Computed values

HSE predicts that N-decorated O vacancy near the interface of amorphous HfO$_2$ on amorphous SiO$_2$ (1.2 Å deep in a-HfO$_2$, measured from interface 1) (remark: one site in one model; a metastable level; includes a wider rearrangement of the stack; an unsure charge correction; this method missed its lab check) has a thermodynamic transition level ε(+3/+2) relative to the valence band maximum of amorphous HfO$_2$ of 1.27 eV.